First-principles data

Compound	System	Method	Dipole moment (1.2 Å apart) [D]	Dipole moment (1.3 Å apart) [D]	Dipole moment (1.4 Å apart) [D]	Dipole moment (1.5 Å apart) [D]	Dipole moment (1.6 Å apart) [D]	Dipole moment (1.8 Å apart) [D]
isolated Mg⁰–Pb⁰ atom pair	lowest electronic state found, positive if the Pb end is positive	scalar-relativistic r2SCAN	-0.92	0.26	0.05	-0.20	-0.49	-1.08